{"compound": "gaseous GaH3(OMe2)", "system": "name: (dimethyl ether)trihydridogallium", "method": "binary-encounter-Bethe (BEB) theory on G0W0 levels//ωB97X-D3(BJ)", "remark": "not checked against measurements", "k_iz (Maxwellian, T_e = 2 eV) [m³/s]": 2.8e-16, "k_iz (Maxwellian, T_e = 3 eV) [m³/s]": 2.3e-15, "k_iz (Maxwellian, T_e = 5 eV) [m³/s]": 1.5e-14, "k_iz (Maxwellian, T_e = 10 eV) [m³/s]": 8.1e-14}
{"compound": "hexagonal La2O3", "space_group": "P-3m1", "system": "Al on La's site next to F on O's site, charge +1, at a 6-fold site of O, Cs symmetry, local vibrational mode: the 3rd highest of 4, mostly of atoms other than the defect's Al and F", "method": "PBEsol at r²SCAN's lattice", "remark": "its lab check passed, but had no case like this", "harmonic vibrational frequency (70-site supercell, single k-point) [1/cm]": 635}
{"compound": "fully NH-covered TiN(111), with NH on the N sites that continue the bulk lattice", "system": "Cl atom (in Cl2Ti; bonded to Ti; accepting an H bond from N; one of 2 alike) of the adsorbed product of the step N-TiCl3* + H → N-TiCl2* + HCl (earlier: TiCl4 binds at N-H and loses Cl as HCl), at a coverage of 1.08/nm²", "method": "RPBE ΔSCF on r²SCAN+rVV10 geometries", "remark": "not checked against measurements; an idealized termination; the product may have lower forms", "Cl 2p3/2 BE shift (after adding the work function of the surface without adsorbates, reference: Cl attached to Ti in TiCl4 vapor) [eV]": -5.21}
{"compound": "H/Ru(10-10) with 13.1 H atoms nm⁻² adsorbed on the originally clean surface", "system": "simulation cell with a 0.92 nm² cross-section parallel to the surface", "method": "r²SCAN+rVV10", "remark": "r2SCAN+rVV10's magnetism here may be an artefact", "mean Bader charge of added H bonded to 3 Ru [e]": -0.24, "mean H-Ru bond distance for added H coordinated to 3 Ru [angstrom]": 1.899}